We ran r²SCAN+rVV10 on Th1 Zn2 (P6/mmm) and found that its theoretical density is 9.52 g/cm3, its decomposition energy (negative if stable) is 19 meV atom⁻¹, its E_coh is 3.53 eV atom⁻¹ and its DOS(EF) is 1.02 per eV per atom.
We ran DFT (r2SCAN) on Nb24As24Te24F (Fmmm) (no spin) and found that its theoretical density is 7.60 g/cm3, its E_coh is 4.33 eV atom⁻¹ and its DOS(EF) is 0.458 per eV per atom.
We ran DFT (r2SCAN) on Ag (Fm-3m) and found that its theoretical density is 10.36 g/cm3, its decomposition energy (negative if stable) is 2 meV atom⁻¹, its E_coh is 2.87 eV atom⁻¹ and its DOS(EF) is 0.26 per eV per atom. When it is measured, the density is 10.5 g/cm³ (bulk) and the cohesive energy is 2.97 eV per atom (sublimation energy).
We ran DFT (r2SCAN) on In1 Y3 (Pm-3m) and found that its theoretical density is 5.46 g/cm3, its decomposition energy (negative if stable) is 31 meV atom⁻¹, its E_coh is 4.03 eV atom⁻¹ and its DOS(EF) is 0.69 per eV per atom.
We ran r²SCAN+rVV10 on B1 Rb1 S2 (R-3c) and found that its theoretical density is 2.51 g/cm3, its decomposition energy (negative if stable) is -36 meV atom⁻¹ and its E_coh is 4.32 eV atom⁻¹.
When Sb1 Ti6 Zn1 (P-6m2) is calculated with DFT (PBEsol), the theoretical density is 5.99 g/cm3, the decomposition energy (negative if stable) is 22 meV atom⁻¹ and the DOS(EF) is 0.84 per eV per atom.
We ran r²SCAN+rVV10 on Cd1 H1 Sb1 Sr1 (P3m1) and found that its theoretical density is 5.68 g/cm3, its decomposition energy (negative if stable) is -9 meV atom⁻¹ and its E_coh is 2.77 eV atom⁻¹.
When Ga1 La3 N1 (I4/mcm) (spin-paired calculation) is calculated with DFT (r2SCAN), the theoretical density is 6.40 g/cm3, the E_coh is 4.84 eV atom⁻¹ and the DOS(EF) is 0.464 per eV per atom.